According to LDA, Bi$_{2}$Se$_{2}$Te (space group Pm, #6) has a Voigt–Reuss–Hill shear modulus of 24.94 GPa, a polycrystalline Young's modulus (Hill) of 62.42 GPa and a Hill-averaged Poisson ratio of 0.251. At the MACE-MPA-0+D3(BJ) (machine-learned potential) level, RbInAsH (space group P63mc) shows a Voigt–Reuss–Hill shear modulus of 16.80 GPa, a polycrystalline Young's modulus (Hill) of 42.38 GPa, an elastic stiffness coefficient c$_{11}$ of 59.95 GPa, an elastic stiffness coefficient c$_{12}$ of 26.21 GPa, an elastic stiffness coefficient c$_{13}$ of 17.90 GPa and an elastic stiffness coefficient c$_{33}$ of 35.42 GPa.